DFT results

crystal, symmetry, system, theory, remark, γ_surf [J/m²]
tricopper silicide (Cu3Si), P63/mmc, "(0001) surface plane, thickness t = 6.1 Å", SevenNet-0 (machine-learned potential), -, 0.94
InMgCa, Pnma, "(0 0 1) surface plane, thickness t = 13.1 Å", AM05, doubtful: it includes the strain energy of another functional's geometry, 0.89
Zn2NiCo, Fm-3m, "(1 1 0) surface plane, thickness t = 8.0 Å", PET-OMat-S (machine-learned potential), -, 1.59
La2SbSe, R-3m, "(11-20) surface plane, thickness t = 4.4 Å", DFT (r2SCAN), -, 0.88
hexagonal YH3O3, -, "(0001) surface plane, thickness t = 8.7 Å", vdW-DF3-opt1, doubtful: it includes the strain energy of another functional's geometry, 0.88
LaRhSi2, Cmcm, "(001) surface, 6.3 Å film", rev-vdW-DF2, doubtful: it includes the strain energy of another functional's geometry, 1.42
MnBaN3, Cmcm, "(1 0 0) surface plane, thickness t = 8.3 Å", BEEF-vdW, doubtful: it includes the strain energy of another functional's geometry, 0.91
VPd5, Cmmm, "(100) surface, 5.8 Å film", optPBE-vdW, doubtful: it includes the strain energy of another functional's geometry, 1.80
In3AsSb2, C2/m, "(010) surface, 8.9 Å film", DFT (r2SCAN), -, 0.35
Y2Nb2C3, C2/m, "(001) surface, 10.9 Å film", WC, doubtful: it includes the strain energy of another functional's geometry, 1.92
PbCs2F6, P-3m1, "(11-20) surface plane, thickness t = 9.6 Å", PET-MAD-S 1.6+D3(BJ) (machine-learned potential), -, 0.43
GaZn2Ag, P4/mmm, "(1 1 0) surface plane, thickness t = 9.6 Å", MACE-MPA-0 (machine-learned potential), -, 0.42
AuPt, P63/mmc, "(10-10) surface plane, thickness t = 14.5 Å", DFT (LDA), doubtful: it includes the strain energy of another functional's geometry, 1.40
CaAu4Cd2, I4/mmm, "(100) surface, 7.1 Å film", r2SCAN+SOC, doubtful: it includes the strain energy of another functional's geometry, 1.01
Y2PtGa2, C2/m, "(010) surface, 6.4 Å film", DFT (r2SCAN), -, 1.56
Be2CaP2, P-3m1, "(11-20) surface plane, thickness t = 9.3 Å", hybrid DFT (HSE06), -, 0.79
dicalcium silicate (Ca2SiO4), C2/c, "(0 0 1) surface plane, thickness t = 11.9 Å", DFT-PBEsol, -, 0.72
ZnRh3W2, P4/mmm, "(1 1 0) surface plane, thickness t = 5.9 Å", DFT-PBEsol, -, 2.99
BaYIn2, P4/mmm, "(110) surface, 13.8 Å film", WC, doubtful: it includes the strain energy of another functional's geometry, 0.71
yttrium tantalate (YTaO4), I41md, "(1 1 0) surface plane, thickness t = 7.3 Å", MACE-MPA-0 (machine-learned potential), -, 0.85
Mn3Ge, P63/mmc, "(10-11) surface plane, thickness t = 9.0 Å", HISS, doubtful: it includes the strain energy of another functional's geometry, 1.51
Pd5Zn6, C2/m, "(010) surface, 12.8 Å film", DFT-PBEsol, -, 1.28
Zn2CdMgO4, I-4m2, "(1 0 0) surface plane, thickness t = 8.8 Å", DFT (r2SCAN), -, 0.71
strontium telluride (SrTe), P63/mmc, "(10-10) surface plane, thickness t = 11.9 Å", PBEsol+D3(BJ), -, 0.80
BiAg5Mg4, P4/mmm, "(1 1 0) surface plane, thickness t = 4.8 Å", PET-OMat-S (machine-learned potential), -, 0.65
AlCo2Ir, P4/mmm, "(1 1 0) surface plane, thickness t = 3.7 Å", DFT (LDA), doubtful: it includes the strain energy of another functional's geometry, 3.28
InMgBr3, Pnma, "(0 1 0) surface plane, thickness t = 3.9 Å", DFT-PBEsol, -, 0.12
Tl3ClBr2, Immm, "(001) surface, 13.7 Å film", PET-OMAD-S (machine-learned potential), -, 0.15
AuPdTi, I4mm, "(1 1 0) surface plane, thickness t = 9.4 Å", DFT (LDA), doubtful: it includes the strain energy of another functional's geometry, 1.77
BiZrY, P4/nmm, "(1 0 0) surface plane, thickness t = 10.8 Å", DFT (r2SCAN), -, 1.26
PdS, P63/mmc, "(11-20) surface, 9.0 Å film", DFT (r2SCAN), doubtful: it includes the strain energy of another functional's geometry, 0.57
SrN6, Fddd, "(0 1 0) surface plane, thickness t = 8.6 Å", PET-OMat-S (machine-learned potential), -, 0.29